At the rev-vdW-DF2 level, the reaction 2 TiSi(s) + Si2H6(g) → 2 TiSi2(s) + 3 H2(g) (remark: not checked against measurements) shows an electronic reaction energy of -0.76 eV, a reaction free energy with each gas at 1 bar (200 °C) of -1.79 eV, a reaction free energy with each gas at 1 bar (300 °C) of -1.98 eV and a reaction free energy with each gas at 1 bar (400 °C) of -2.17 eV.
At the r2SCAN + transition-state theory with a kT/h prefactor level, host-network oxygen near the interface of a-InGaZn<sub>4</sub>O<sub>7</sub> covered by a-HfO<sub>2</sub> (6.6 Å into the amorphous InGaZn4O7 from interface 2, total charge +1, reaction: O-H → H on another O, sought towards the channel's middle) (remark: one path at one site in one model; not checked against measurements) shows a log10 of the zero-point-corrected reverse rate per second (at 125 °C) of 9.5 and a log10 of the zero-point-corrected reverse rate per second (at 400 °C) of 11.1.
According to r2SCAN, indium diffusing by the vacancy mechanism in copper dialuminide [I4/mcm, tetragonal] (on Al's site, paired with a vacancy of Al) (remark: not checked against measurements) has a solute-vacancy binding energy (positive if they attract) of 0.36 eV.
At the r2SCAN ΔSCF on HSE06 geometries level, a Si atom (bonded to 3 O at 1.60 to 1.63 Å and 1 N at 1.70 Å; 3.0 Å from the defect's centre; 0.9 Å into the amorphous Si4O5N2 from the interface) at an N vacancy (charge -1; 3.0 Å into the amorphous Si4O5N2 from the interface) in a stack of Si4O5N2 on Si(001) (remark: atoms' shifts narrowly missed their lab check; one small model of the interface; atoms move off their sites; the frozen core made Si's shifts 12% too large in test molecules; includes this model's interface dipole) shows a core-level Si 2p binding-energy shift (relative to the mean line inside the Si without the defect) of 2.78 eV.
At the B3LYP-D4/C-PCM level, the third transition state for cleavage of the Hf–O bond in the HfO<sub>2</sub> cluster model Hf(OH)<sub>3</sub>-OHf(OH)<sub>3</sub> by HF<sub>2</sub>⁻ in aqueous solution (2 further explicit waters, etchant at 1 mol/L, a path on which the metal first binds the new group; at this point: Hf-F forms) shows a Hf-O distance (bond to the leaving group) of 2.165 Å, a magnitude of the imaginary frequency of 91 cm-1, a Hf-F distance (forming bond) of 3.167 Å and an angle between the forming bond and the bond to the leaving group of 87 degrees.
At the ωB97M-V/SMD//B3LYP-D4 level, the second transition state in the aqueous cleavage of the Si-O bond of Si(OH)F2-OSiH3 (a cluster model of SiO2) by H2O2 (keeping its O-O bond) (3 further explicit waters, etchant at 1 mol/L, associative path; at this point: H transfer) shows a Si-O Wiberg bond order (bond to the leaving group) of 0.43, an intrinsic atomic orbital charge on the central Si of 1.97 e and an intrinsic atomic orbital charge on the leaving O of -0.90 e.
According to r2SCAN+rVV10, the reaction Si-O + HF → Si-F + H-O of one molecule with one Si-O bond in organosilicate glass (SiCOH) with one methyl group to three Si (modelled as Si30C10O55H30) (at one 1.61 Å bond picked as typical, with the attacked Si bonded to 4 O, and the leaving O to 2 Si at an angle of 132° to the bond, with the molecule beside it, before it reacts) (remark: the glass is a bond-switching model) has a distance from the attacked Si to the leaving O of 1.61 Å, a distance from the attacked Si to the molecule's F of 3.67 Å, a distance from the molecule's F to the transferred H of 0.95 Å and a distance from the leaving O to the transferred H of 3.78 Å.
At the r2SCAN + T-matrix and Boltzmann transport level, interstitial Ni in C [Fd-3m] (neutral, 1e20 defects/cm³) (remark: this method missed its lab check) shows a reduction of the lattice thermal conductivity at 300 K of 86 % and an added thermal resistivity at 300 K of 2.5 m K/kW.
According to r2SCAN, a Zn atom (bonded to 4 O; 3.99 Å from the defect) at interstitial H (charge +1; as a hydroxyl; nearest metals Ga at 2.5 Å, In at 2.6 Å, In at 2.7 Å, In at 2.9 Å and Ga at 2.9 Å) in amorphous InGaZnO<sub>4</sub> (remark: such values missed their lab check; a learned potential made the glass; includes a lasting rearrangement of the glass) has a quadrupole coupling C_Q of ⁶⁷Zn of 13.1 MHz and a field-gradient asymmetry η of 0.49.
According to HISS, substitutional beryllium in silicon (net spin 1 μB at charge -1 and 0 μB at charge -2) (remark: such barriers missed their lab check, and real ones can be far lower) has a classical capture barrier from the configuration-coordinate curves (electron capture at charge -1) of 0.24 eV, a Marcus capture barrier (electron capture at charge -1) of 0.41 eV and a Marcus capture barrier (hole capture at charge -2) of 0.15 eV.
According to ωB97X-D3(BJ), gaseous SnCl2(OiPr)⁻ (singlet, anion of: dichloro(isopropoxo)tin) has a Sn-Cl distance (center to ligand) of 2.482 Å, a Sn-O distance of 2.014 Å, a Cl-Sn-Cl angle of 95 degrees and a Cl-Sn-O angle of 95 degrees.
At the DD-PBE0 on r2SCAN geometries level, interstitial Ru in amorphous Zr<sub>2</sub>Al<sub>2</sub>O<sub>7</sub> (charge -1, Fermi level at mid-gap, mean over cells' lowest sites) (remark: not checked against measurements; a learned potential made the glass) shows a solution energy (against a free Ru atom) of -0.42 eV.
According to DD-PBE0 on HSE06 geometries, an oxygen–hydrogen defect pair (O<sub>N</sub>–H<sub>i</sub>) in aluminum nitride (charge +1, spin 1/2, about Cs symmetry, nucleus: H with 3 Al at 1.96 to 2.02 Å and 3 N at 2.08 to 2.14 Å, part of the defect and with the most spin) (remark: this charge is never the stable one) has an isotropic ¹H hyperfine coupling a of 1108 MHz, an axial ¹H hyperfine coupling b (A∥ = a + 2b) of 2.60 MHz and a net spin on the atom (in its Voronoi cell) of 0.526 electrons.
According to B2GP-PLYP-D3(BJ)//ωB97X-D3(BJ), the gas-phase dissociation GaMe(NH2)2 → Ga(NH2)2 + CH3 (remark: not checked against measurements) has a bond dissociation energy at 0 K of 3.32 eV.
At the ωB97M-V//ωB97X-D3(BJ) level, gaseous B (name: boron atom) (remark: not checked against measurements) shows an adiabatic ionization energy of 8.25 eV.
At the a collision-limit estimate on ωB97M-V//PBE0-D3(BJ) with Lindemann falloff level, the gas-phase reaction dmbd → CH3C(CH2)CCH2 + CH3 (dmbd: 2,3-dimethylbutadiene) (remark: not checked against measurements) shows a log10 of an upper bound on the rate constant in s⁻¹ (300 °C, in 100 Pa of N2) of -14.6.
At the transition-state theory with Eckart tunneling on ωB97M-V//ωB97X-D3(BJ) level, the gas-phase reaction MoCl5 + Si(OH)(OSiH3)3 → Mo(OSi(OSiH3)3)Cl4 + HCl (second reactant: a molecular model of a lone silanol; surface modeled: silica) (remark: not checked against measurements) shows a log10 of the rate constant in cm³ molecule⁻¹ s⁻¹ (100 °C, high-pressure limit) of -17.2, a log10 of the rate constant in cm³ molecule⁻¹ s⁻¹ (200 °C, high-pressure limit) of -17.2, a log10 of the rate constant in cm³ molecule⁻¹ s⁻¹ (300 °C, high-pressure limit) of -17.1 and a log10 of the rate constant in cm³ molecule⁻¹ s⁻¹ (400 °C, high-pressure limit) of -17.0.
At the scalar-relativistic LDA level, an isolated neutral Xe–Cs atom pair (lowest electronic state found, classical scattering by the repulsive part of the potential, by centre-of-mass energy) (remark: not checked against measurements) shows a momentum-transfer cross section (at 100 eV) of 7.03 Å², a momentum-transfer cross section (at 300 eV) of 4.15 Å², a momentum-transfer cross section (at 1000 eV) of 2.21 Å² and a momentum-transfer cross section (at 3000 eV) of 1.15 Å².
At the r2SCAN+rVV10 level, an isolated Cu adatom on W(110) whose top layer contains Si at a fraction of 1/4 (remark: the added element's arrangement is assumed) shows an energy change on exchange with a surface atom of -0.066 eV.
At the ωB97M-V//ωB97X-D3(BJ) level, gaseous WOBr⁻ (anion of: bromooxotungsten) (remark: a ground state's spin is unsure) shows a ground-state spin multiplicity of 3.
At the ωB97X-D3(BJ) level, gaseous RhCp(PH3)⁻ (doublet, anion of: (cyclopentadienyl)(phosphine)rhodium) shows a Hirshfeld charge on the Rh atom of -0.08 e, a Hirshfeld charge on the cyclopentadienyl ligand of -0.66 e, a Hirshfeld charge on the phosphine ligand of -0.26 e, a Hirshfeld spin population on the Rh atom of 0.81, a Hirshfeld spin population on the cyclopentadienyl ligand of 0.12 and a Hirshfeld spin population on the phosphine ligand of 0.07.
According to r2SCAN-D4/SMD//B3LYP-D4, P–F bond cleavage in [PH(O)<sub>2</sub>–F]⁻ via acid hydrolysis with aqueous H<sub>3</sub>O⁺ (3 further explicit waters, etchant at 1 mol/L, associative path) (remark: this method missed its lab check; in ωB97M-V/SMD it lies below a neighboring minimum, so is no barrier from that side; probably too high, as the hydronium must stay beside the bond) has a Gibbs energy of the second transition state relative to the separated reactants (H transfer, 25 °C) of 68.5 kJ/mol.
At the ωB97M-V//ωB97X-D3(BJ) level, the unimolecular decomposition of AsH<sub>2</sub>I(g) to AsH<sub>2</sub>(g) and I(g) (remark: not checked against measurements) shows a bond dissociation energy at 0 K of 1.95 eV.
At the HSE06 level, V_O in a-In-Ga-Zn-O (In:Ga:Zn = 3:1:2) (168-atom sample no. 3) (remark: a learned potential made the glass; not checked against measurements; the RPA puts such levels lower in energy) shows a transition level below conduction band (+2/0, between each charge's most stable site) of -0.35 eV.
According to transition-state theory on optB88-vdW//r2SCAN+rVV10 (no better than guessing on published processes), the initial uptake of isopropoxodimethylaluminium after the inhibitor acetic acid (100 Pa; a layer with a one-molecule gap in each cell wherever it stays) on bare Cu(111) versus amorphous Al2O3 with 7.2 OH per nm² (precursor at 10 Pa) (remark: r2SCAN+rVV10 missed its lab check on sticking probabilities; first steps on ideal surfaces, not a film's selectivity; one patch of a glass that a learned potential made; the slab has a lower form; this approach missed its lab check on selectivity; uptake on Al2O3 may be too low; uptake on Cu(111) may be too low) has a log10 of the uptake rate on Cu(111) over that on Al2O3 (250 °C) of 6.3 and a log10 of the uptake rate on Cu(111) over that on Al2O3 (350 °C) of 4.8.
According to r2SCAN+rVV10//rev-vdW-DF2, the surface reaction CH<sub>2</sub>CHCH_ads → CHCHCH_ads + H_ads on IrAl(110), Al/Ir termination (remark: the same calculation in rev-vdW-DF2 missed its lab check) has an activation barrier from the adsorbed reactant of 0.29 eV.
At the HSE06 level, a carbon–hydrogen defect pair (C<sub>O</sub>–H<sub>i</sub>) in alpha-alumina [R-3c, rhombohedral] (charge 0, spin 1/2, about C1 symmetry, nucleus: Al with 5 O at 1.83 to 2.04 Å and 1 C at 2.08 Å, 2.08 Å from the atom with the most spin) (remark: the isotropic part lacks core polarization) shows a principal ²⁷Al hyperfine value (smallest in size) of 62.8 MHz, a principal ²⁷Al hyperfine value (middle in size) of 62.9 MHz and a principal ²⁷Al hyperfine value (largest in size) of 94.0 MHz.
At the r2SCAN on r2SCAN+rVV10 geometries level, a surface Cu atom (bonded to 9 Cu, and to O of the adsorbate; 0.1 Å above the adsorbate-free surface's top heavy atom) beside intact adsorbed ethylene glycol on clean Cu(111) surface (coverage 1.14 per nm²) shows a Bader charge of Cu (ground state) of 0.16 e and a Bader charge of Cu (with the core hole, counting its charge) of 0.66 e.
According to r2SCAN+rVV10, monoclinic P21/c Hf<sub>0.5</sub>Zr<sub>0.5</sub>O<sub>2</sub> with 6.25% cation-site Ga doping and 1.56% of O sites vacant for charge compensation (clamped to the polar phase's (001) plane at -3% biaxial strain, in its own lowest orientation, one quasi-random Hf15Zr15Ga2O63 cell) has a density of 8.125 g/cm³ and an effective polar phonon frequency of 364 cm-1.
According to r2SCAN+rVV10, Ge-substituted rutile TiO<sub>2</sub> (1 Ge_Ti per 8-f.u. cell) ((110) film clamped to the lattice of RuO2, space group Cm) (remark: not checked against measurements; for one orientation of the dopants) has a mean bond length of Ti of 1.959 Å, a shortest bond of Ti of 1.855 Å, an effective coordination number of Ti of 5.7, a largest displacement of Ti from its ideal site of 0.17 Å, a mean bond length of Ge of 1.918 Å and a shortest bond of Ge of 1.898 Å.
According to transition-state theory on r2SCAN+rVV10, the reaction O-H* + RuO4 → O-RuO3(OH)* at a full inhibitor layer of butanoic acid (bound by nPrCOOH + OH* → C4H7O2* + H2O; 3.4 per nm²), less one molecule per cell, on amorphous SiO2 with 4.1 OH per nm² (1.45 nm² cell, gas at 10 Pa) (remark: not checked against measurements; one patch of a glass that a learned potential made; the product can fall back, so it assumes a further step that takes 1 s; the slab has a lower form; with estimated vibrations) has a log10 of the net rate per site in s⁻¹, ignoring competing reactions (150 °C) of -20.6, a log10 of the net rate per site in s⁻¹, ignoring competing reactions (250 °C) of -19.0 and a log10 of the net rate per site in s⁻¹, ignoring competing reactions (350 °C) of -17.9.
According to ωB97M-V/C-PCM//B3LYP-D4, hydrolysis of Si(OH)<sub>2</sub>F–OSiH<sub>3</sub> (a cluster mimicking SiO<sub>2</sub>) at the Si–O bond promoted by H<sub>3</sub>PO<sub>4</sub>(aq) (3 further explicit waters, etchant at 1 mol/L, associative path) (remark: this method missed its lab check; a structure keeps a stray imaginary mode) has a Gibbs energy of the third intermediate relative to the separated reactants (adduct, 25 °C) of 43.0 kJ/mol.